p(2×2)-O/Ir(111) (0.25 ML, fcc hollow), surface O atom (bonded to H, and to Si of the adsorbate; 1.9 Å above the adsorbate-free surface's top heavy atom) beside reacted SiH3(NMe2) (split into C2H7NSi (on Ir and O), H (on Ir) and OH (with O from the slab, with no bond to the surface)), adsorbed at a surface density of 0.98 × 10¹⁴ per cm²
functional: PBEsol ΔSCF on r2SCAN+rVV10 geometries
remark: its lab check passed, but had no case like this; other products may be lower
core-level O 1s binding energy (from the Fermi level, calibrated to one measured line): 531.29 eV

Cl adatom on Cu(110)
functional: r2SCAN+rVV10
distance to the nearest Cu atom (at the easiest hop's saddle): 2.31 Å
height above the clean surface's outermost atom (at the easiest hop's saddle): 1.56 Å
Bader charge (at the easiest hop's saddle): -0.59 e
magnitude of its Hirshfeld spin moment (at the easiest hop's saddle): 0.00 μB

amorphous mixed oxide of indium, gallium and zinc in the atomic proportions 2:1:2, In atom (neighbours O at 2.09, 2.12, 2.18 and 2.18 Å; H at 1.81 Å; nearest metal Zn at 2.87 Å; 1.81 Å from the defect) at interstitial H (charge -1; as H on metal; nearest metals In at 1.8 Å, Zn at 1.9 Å, Ga at 2.7 Å, Zn at 2.8 Å and In at 3.6 Å)
functional: DFT-r2SCAN
remark: not checked against measurements; a learned potential made the glass; usually not the lowest form at this charge; includes a lasting rearrangement of the glass; without the cell's charged background, about 0.2 eV higher per unit of positive charge; with the core hole its sign may differ
initial-state In 1s binding-energy shift (relative to its element's mean in the defect-free film): 0.21 eV
initial-state In 1s binding-energy shift (relative to the same atom without the defect): 0.06 eV

β-gallium(III) oxide (space group C2/m), Be-for-Ga substitution, charge +1, spin 1, on the Ga site with 4 O at a mean 1.84 Å, about C1 symmetry, nucleus: Be with 4 O at 1.59 to 1.79 Å, part of the defect, 1.79 Å from the atom with the most spin
functional: DFT-HSE06
remark: a lower, rearranged state exists
isotropic ⁹Be hyperfine coupling a: 3.07 MHz
axial ⁹Be hyperfine coupling b (A∥ = a + 2b): 0.63 MHz
quadrupole coupling eQVzz/h of ⁹Be: -0.96 MHz
field-gradient asymmetry η: 0.81
net spin on the atom (in its Voronoi cell): -0.014 electrons
net s spin on the atom (in its PAW sphere): -0.005 electrons